Computed values

According to DFT (r2SCAN), Sr3YScO6 (space group R-3c) has a theoretical band gap E_g of 4.2 eV.
At the hybrid DFT (HSE06) level, trivanadium heptaoxide (V3O7) (space group Cc) shows a theoretical band gap E_g of 2.2 eV.
At the hybrid DFT (HSE06) level, dipotassium disulfide (K2S2) (space group P-62m) shows a theoretical band gap E_g of 2.6 eV.
Experimentally, ZnGeN2 (Pna21) has a band gap of 3.2 eV. At the DD-RSH-CAM with spin-orbit coupling level, chalcopyrite zinc germanium dinitride shows a theoretical band gap E_g of 3.4 eV.
At the r2SCAN+rVV10 level, Sn2GeI6 (space group Fdd2) shows a theoretical band gap E_g of 1.2 eV.
According to hybrid DFT (HSE06), SnZnCu2Te3Se (space group Cm) has a theoretical band gap E_g of 0.4 eV.
According to DFT (r2SCAN), Ir3Re (space group P63/mmc) has a theoretical band gap E_g of 0.0 eV.
According to hybrid DFT (HSE06), Sn3HfAu7Mg8Na7Sb2O28 (space group P1) has a theoretical band gap E_g of 1.9 eV.
At the hybrid DFT (HSE06) level, TiAlLa3S7 (space group P63) shows a theoretical band gap E_g of 1.2 eV.
At the DFT (r2SCAN) level, Cr3Si-type HgZr3 shows a theoretical band gap E_g of 0.0 eV.
According to hybrid DFT (HSE06), LiTa(BO3)2 (space group R-3) has a theoretical band gap E_g of 5.8 eV.
At the hybrid DFT (HSE06) level, W5Hf3Se10Cl6F6 (space group Amm2) shows a theoretical band gap E_g of 1.2 eV.
At the DFT (r2SCAN) level, CdLi2SiSe4 (space group I-4) shows a theoretical band gap E_g of 2.9 eV.
According to r2SCAN+rVV10, Cd21PbLi2Se24 (space group R3) has a theoretical band gap E_g of 0.4 eV.
At the hybrid DFT (HSE06) level, Zr15Hf4LuLiO39 (space group P1) shows a theoretical band gap E_g of 2.1 eV.
At the hybrid DFT (HSE06) level, Ge2WN4 (space group P63/mmc) shows a theoretical band gap E_g of 1.5 eV.